First-principles data

Pd5Co in Cmmm
functional: r²SCAN
volumetric mass density: 11.29 g cm⁻³
cohesive energy: 4.22 eV per atom
total density of states (TDOS) at EF: 0.79 per eV per atom

Al4FeMn3 in P4/mmm
functional: r²SCAN
modulus of elasticity in shear: 69 GPa
Young's modulus (Y): 170 GPa

PbIn6HfB8O24 in R-3
functional: r²SCAN
modulus of elasticity in shear: 66 GPa
Young's modulus (Y): 175 GPa

PtAg3 in Pm-3m
functional: r²SCAN
formation enthalpy: -0.02 eV per atom

ScSbO4 in P2/c
functional: G₀W₀@r2SCAN
bandgap calculated with G0W0: 5.33 eV

ThBe4N4 in I41/amd
functional: HSE06
calculated Eg (direct): 2.74 eV
calculated E_gap with SO coupling: 2.64 eV

VPdKO4 in C2/m
functional: r2SCAN+rVV10
net magnetic moment μ: 0.00 Bohr magnetons per atom

Hf6BiCeSi8O32 in I-4
functional: r²SCAN
modulus of elasticity in shear: 104 GPa
Young's modulus (Y): 272 GPa

Hf3InRb4SbO12 in P3m1
functional: r²SCAN
formation enthalpy: -2.63 eV per atom

NbLiRb2Te4 in Fddd
functional: r2SCAN+rVV10
volumetric mass density: 4.29 g cm⁻³
energy relative to the most stable decomposition products: 13 meV per atom
cohesive energy: 3.45 eV per atom

Al4NiBeO8 in R-3m
functional: r2SCAN+U
modulus of elasticity in shear: 124 GPa
Young's modulus (Y): 311 GPa

SnIr4Sb3 (102) surface in Pmmn
functional: r²SCAN
surface energy per unit area: 1.07 J/m^2

ZrCuKTeSe2 in Pnma
functional: r²SCAN
modulus of elasticity in shear: 19 GPa
Young's modulus (Y): 48 GPa

Al2Li2SeS3 in C2
functional: r²SCAN
B0: 47 GPa

Hf3Si3SbAs2 in C2/m
functional: r²SCAN
volumetric mass density: 8.92 g cm⁻³
energy relative to the most stable decomposition products: 48 meV per atom
cohesive energy: 5.25 eV per atom
total density of states (TDOS) at EF: 0.27 per eV per atom

AlZnHfGe (110) surface in Pmmm
functional: r²SCAN
surface energy per unit area: 1.13 J/m^2

AcPb2Br2F5 in C2/m
functional: r²SCAN
cell volume per atom: 19.2 Å³ per atom

Y4Sb3O in P4/nmm
functional: r²SCAN
calculated band-gap energy: 0.00 eV

Rb(HNO3)3(NO3) in P63
functional: r2SCAN+rVV10
cell volume per atom: 13.1 Å³ per atom

Cd11Hg6PbSe6S12 in P1
functional: r2SCAN+rVV10
calculated band-gap energy: 0.77 eV

Ta5Ge3 (001) surface in I4/mcm
functional: r²SCAN
workfunction: 3.91 eV

Na2Y14IrO14I14Br5 in P-1
functional: r²SCAN
formation enthalpy: -2.65 eV per atom

Mg2BiLi3O6 in C2/m
functional: HSE06
calculated Eg (direct): 3.95 eV

V5Mn2Ru in P4/mmm
functional: r²SCAN
formation enthalpy: -0.24 eV per atom